DFT results

Formula  Symmetry  Functional  Remark  Heat of formation [eV per atom]
Ge2PBr  Pmn21  LDA  doubtful: it includes the strain energy of another functional's geometry  -0.28